Calculated properties

Task: estimate the DFT-r2SCAN result for an In atom (with a share of the trapped electrons; neighbours O at 2.08, 2.17 and 2.26 Å; nearest metal Ga at 2.64 Å; 1.57 Å from the defect) at an O vacancy with one H 2.2 Å away (charge -1; as H on metal; the missing O was bonded to 1 In, 1 Ga and 1 Zn; the metals nearest to the vacant site are In at 1.6 Å, Ga at 1.7 Å, Zn at 2.5 Å, Zn at 2.7 Å and Ga at 3.7 Å) in am-InGaZnO4 (remark: not checked against measurements; a learned potential made the glass; metals trap two of the electrons, and in HSE06 such forms are almost never as stable as charge +1; without the cell's charged background, about 0.2 eV higher per unit of positive charge; with the core hole its sign may differ).
Answer: ΔEB(In 1s, initial state) with respect to the pristine-film In average 0.43 eV and initial-state ΔBE(In 1s) vs. the same atom without the defect 0.04 eV

Q: What does HSE06-D3//r²SCAN+rVV10 give for RuCp2 adsorbed on β-Si3N4(0001) with 6.0 Si-H and 6.0 NH per nm² (not dissociated, surface concentration 0.67E14 cm-2) (remark: not checked against measurements)?
A: The ΔE_ads (negative means binding) is -0.74 eV.

Task: estimate the DFT-PBEsol result for interstitial C at the asymmetric 61.9° grain boundary (1 -5 5)/(-7 -1 1) (Σ17) in fluorite CoSi2 (site ranked 14 of 107 from the most stable by a learned potential, 0.99 solute atoms per nm²) (remark: not checked against measurements).
Answer: impurity segregation energy measured from its most stable position in bulk CoSi2 (negative if trapped) 0.12 eV

Task: estimate the rev-vdW-DF2 result for SiH2I2 adsorbed on Ni/Si-terminated NiSi(111) precovered with 8.6 CO per nm² (1.16 nm² cell) (remark: this method missed its lab check on clean surfaces; the surface itself rearranges; it may split as it lands).
Answer: binding energy to the surface (negative if bound) -0.44 eV